DFT results

r²SCAN gives the (11-20) HfZnO3 surface [R3c] a semilocal ionisation energy of 7.43 eV and a semilocal electron affinity of 3.19 eV.

HSE06 predicts that W8RhAl15O48 [P312] has a calculated band gap of 3.0 eV.

r²SCAN predicts that Hf2NiAl3 [P63/mmc] has a root-mean-square Fermi velocity of 3.05 10⁵ m/s, a plasma frequency along a of 2.56 eV, a plasma frequency along b of 2.56 eV and a plasma frequency along c of 4.15 eV.

PBEsol predicts that Nb3V [Cmcm] has a volume of 16 Å³/atom.

r²SCAN+rVV10 predicts that CsCdN3O6 [R3] has a net magnetic moment of 0.0 μB/atom.

r²SCAN+U predicts that Cr2MnNa2O6 [C2/m] has a density of 4.18 g/cm³ and an energy above competing phases of -1 meV/atom.

r²SCAN+D4 gives Sb3AsTe6 [P21/m] a density of 5.90 g/cm³ and an energy above competing phases of 39 meV/atom.

r²SCAN+rVV10 predicts that TlGe3SbTe5 [Cm] has a shear modulus of 17 GPa and a Young's modulus of 44 GPa.